First-principles data

| crystal | space group | system | theory | remark | result |
|---|---|---|---|---|---|
| tetragonal ZnMn3Al8O16 | P-4m2 | (103) slab | r2SCAN+U | may be polar | γ_surf 1.82 J/m² |
| orthorhombic Sr8La4Cu3O6N6 | Immm | - | r²SCAN | - | bulk modulus 97 GPa |
| NbO2Cl | P4/n | (110) surface | r²SCAN | may be polar | γ_surf 0.92 J/m² |
| La2Pt5Bi3 | Ibam | (101) surface | r²SCAN | - | γ_surf 0.61 J/m² |